First-principles data

cubic Al3 Ga1 P4 (P-43m, cubic), gallium-site platinum (PtGa), ordered alloy, chemical potentials referenced to the elemental phases
functional: r²SCAN with HSE06 band edges
remark: not checked against measurements
formation energy with the Fermi level at midgap: 2.10 eV
stable charge state q at midgap E_F: 0.00 e

cubic Al3 As4 In1 (P-43m, cubic), indium-site silicon (SiIn), ordered alloy, chemical potentials referenced to the elemental phases
functional: rev-vdW-DF2 with HSE06 band edges
remark: not checked against measurements
formation energy with the Fermi level at midgap: 0.51 eV
stable charge state q at midgap E_F: 1 e

aluminum antimonide (AlSb), aluminum-site scandium (ScAl), μ_i = μ_i(pure element) for every species
functional: HSE06
remark: a hybrid suits this metal reservoir poorly; not checked against measurements
formation energy with the Fermi level at midgap: -0.22 eV
stable charge state q at midgap E_F: 0.00 e
defect formation energy of the 0 charge state for E_F at the valence band edge: -0.22 eV

Al4Sb3As (P-43m), interstitial Pt, an ordered alloy, with the pure elements as reservoirs
functional: HSE06
remark: a lower state may be missing; a hybrid suits this metal reservoir poorly; not checked against measurements
formation energy with the Fermi level at midgap: 0.39 eV
stable charge state q at midgap E_F: 0.00 e
defect formation energy of the +1 charge state for E_F at the valence band edge: 0.30 eV
defect formation energy of the 0 charge state for E_F at the valence band edge: 0.39 eV

MgZn3Se4 (P-43m), interstitial Fe, an ordered alloy, with the pure elements as reservoirs
functional: r²SCAN with HSE06 band edges
remark: a lower state may be missing; not checked against measurements
formation energy with the Fermi level at midgap: 2.03 eV
stable charge state q at midgap E_F: 1 e

cubic Al1 As8 Ga7 (F-43m, cubic), aluminum-site vanadium, ordered alloy, chemical potentials referenced to the elemental phases
functional: HSE06
remark: a hybrid suits this metal reservoir poorly; not checked against measurements
formation energy with the Fermi level at midgap: 0.61 eV
stable charge state q at midgap E_F: 0.00 e
defect formation energy of the 0 charge state for E_F at the valence band edge: 0.61 eV
defect formation energy of the -1 charge state for E_F at the valence band edge: 1.94 eV

gallium antimonide (GaSb), gallium-site iridium (IrGa), μ_i = μ_i(pure element) for every species
functional: r²SCAN+rVV10 with HSE06 band edges
remark: an unsure finite-size correction; not checked against measurements
formation energy with the Fermi level at midgap: 1.80 eV
stable charge state q at midgap E_F: 0.00 e

orthorhombic antimony trisulfide, interstitial boron atom (B_i), μ_i = μ_i(pure element) for every species
functional: HSE06
remark: a lower state may be missing; not checked against measurements
formation energy with the Fermi level at midgap: 0.33 eV
stable charge state q at midgap E_F: 1 e
defect formation energy of the +3 charge state for E_F at the valence band edge: -2.25 eV
defect formation energy of the +1 charge state for E_F at the valence band edge: -0.58 eV
defect formation energy of the -1 charge state for E_F at the valence band edge: 2.43 eV

luzonite-type Ga3AlAs4, gallium-site rhenium (ReGa), ordered alloy, chemical potentials referenced to the elemental phases
functional: r²SCAN with HSE06 band edges
remark: not checked against measurements
formation energy with the Fermi level at midgap: 3.28 eV
stable charge state q at midgap E_F: 0.00 e

cubic perovskite strontium titanate, titanium-site gadolinium (GdTi), μ_i = μ_i(pure element) for every species
functional: r²SCAN with HSE06 band edges
remark: the guest's 4f shell is frozen; not checked against measurements
formation energy with the Fermi level at midgap: 2.92 eV
stable charge state q at midgap E_F: -1 e

In3AlAs4 (P-43m), Au on In's site, an ordered alloy, with the pure elements as reservoirs
functional: rev-vdW-DF2 with HSE06 band edges
remark: not checked against measurements
formation energy with the Fermi level at midgap: 1.61 eV
stable charge state q at midgap E_F: 0.00 e

gallium phosphide (GaP), phosphorus-site selenium (SeP), μ_i = μ_i(pure element) for every species
functional: rev-vdW-DF2 with HSE06 band edges
remark: not checked against measurements
formation energy with the Fermi level at midgap: 0.25 eV
stable charge state q at midgap E_F: 1 e

tetragonal Al2 As1 Sb1 (P-4m2, tetragonal), antimony-site phosphorus (PSb), ordered alloy, chemical potentials referenced to the elemental phases
functional: rev-vdW-DF2 with HSE06 band edges
remark: not checked against measurements
formation energy with the Fermi level at midgap: -1.05 eV
stable charge state q at midgap E_F: 0.00 e

cubic Mg1 Se8 Zn7 (F-43m, cubic), magnesium-site chromium (CrMg), ordered alloy, chemical potentials referenced to the elemental phases
functional: HSE06
remark: a hybrid suits this metal reservoir poorly; not checked against measurements
formation energy with the Fermi level at midgap: 1.68 eV
stable charge state q at midgap E_F: 0.00 e
defect formation energy of the +1 charge state for E_F at the valence band edge: 1.11 eV
defect formation energy of the 0 charge state for E_F at the valence band edge: 1.68 eV
defect formation energy of the -1 charge state for E_F at the valence band edge: 3.99 eV

monoclinic Bi1 Sb1 Te3 (P2/m, monoclinic), bismuth-site boron (BBi), ordered alloy, chemical potentials referenced to the elemental phases
functional: rev-vdW-DF2 with HSE06 band edges
remark: an unsure finite-size correction; not checked against measurements
formation energy with the Fermi level at midgap: 2.27 eV
stable charge state q at midgap E_F: 0.00 e

orthorhombic strontium bismuth tantalate (Cmc2_1, orthorhombic), interstitial chromium atom (Cr_i), μ_i = μ_i(pure element) for every species
functional: HSE06
remark: a lower state may be missing; a hybrid suits this metal reservoir poorly; not checked against measurements
formation energy with the Fermi level at midgap: -2.41 eV
stable charge state q at midgap E_F: 4 e
defect formation energy of the +5 charge state for E_F at the valence band edge: -11.28 eV
defect formation energy of the +4 charge state for E_F at the valence band edge: -9.92 eV
defect formation energy of the +3 charge state for E_F at the valence band edge: -8.04 eV
defect formation energy of the +2 charge state for E_F at the valence band edge: -5.43 eV